Simulation summary

Q: What does r2SCAN give for Hf2N4TiZr (#10) (at the lattice parameters of Hf2TiNbN4)?
A: The electron-phonon coupling constant λ is 0.806 and the electrons' mean free path at 300 K is 4.046 nm.

Task: estimate the PBEsol result for O3Ta2 (#15) (remark: doubtful).
Answer: electron-phonon coupling constant λ 0.200 and electrons' mean free path at 300 K 6.836 nm